First-principles data

ordered Mg0.25Hg0.25Zn0.5Te (space group Amm2, orthorhombic) by DFT-HSE06 -> density ρ 5.677 g/cc, mean nearest-neighbor separation 2.710 angstrom, lattice parameter along the a axis 4.465 angstrom, cell length b 8.902 angstrom, lattice constant c 12.75 angstrom, average Hg-site bond length (4 nearest neighbors) 2.822 angstrom
B6P3BiSb2 (space group P3m1, trigonal) by DFT-r2SCAN -> density ρ 5.546 g/cc, mean nearest-neighbor separation 2.070 angstrom, lattice parameter along the a axis 3.503 angstrom, lattice constant c 17.20 angstrom, average Bi-site bond length (4 nearest neighbors) 2.264 angstrom
Nb5CoSi2 (space group P-4m2) by DFT-r2SCAN -> density ρ 7.725 g/cc, mean nearest-neighbor separation 2.560 angstrom, lattice parameter along the a axis 5.012 angstrom, lattice constant c 4.961 angstrom, average Nb-site bond length (14 nearest neighbors) 2.902 angstrom
Ag3In2 (space group Fddd, orthorhombic) by DFT-r2SCAN -> density ρ 9.119 g/cc, mean nearest-neighbor separation 2.855 angstrom, lattice parameter along the a axis 3.147 angstrom, cell length b 9.858 angstrom, lattice constant c 25.97 angstrom, smallest separation between any silver atom and another atom 2.835 angstrom
AgRu7 (space group Fm-3m, cubic) by DFT-r2SCAN -> density ρ 12.13 g/cc, mean nearest-neighbor separation 2.702 angstrom, lattice parameter along the a axis 7.643 angstrom, average Ru-site bond length (12 nearest neighbors) 2.702 angstrom
ZnCu7 (space group Fm-3m, cubic) by DFT-PBEsol -> density ρ 9.143 g/cc, mean nearest-neighbor separation 2.540 angstrom, lattice parameter along the a axis 7.183 angstrom, average Zn-site bond length (12 nearest neighbors) 2.540 angstrom
Co3Ga2Al (space group I4/mmm, tetragonal), ordering with I4/mmm symmetry, 56% of pairs unlike by DFT-r2SCAN -> density ρ 8.332 g/cc, mean nearest-neighbor separation 2.450 angstrom, lattice parameter along the a axis 4.008 angstrom, lattice constant c 17.04 angstrom
Ca3Cd4In2 (space group C2/m) by DFT-r2SCAN -> density ρ 5.647 g/cc, mean nearest-neighbor separation 3.015 angstrom, lattice parameter along the a axis 11.30 angstrom, cell length b 4.952 angstrom, lattice constant c 9.384 angstrom, lattice parameter β (conventional cell) 116.4 °